DFT results

| Crystal | Functional | Remark | Energy of the substitutional Te above the most stable state of Te there [eV] | Energy of the pair of substitutional Te and a vacancy on Ag sites above the most stable state of Te there [eV] | Energy of the Te interstitial or interstitialcy above the most stable state of Te there [eV] |
|---|---|---|---|---|---|
| grain boundary diffusion of Te along the Σ5 (310)[001] symmetric tilt grain boundary in fcc Ag | DFT-PBEsol | the same calculation in r2SCAN missed its lab check | 0.00 | 0.33 | 0.30 |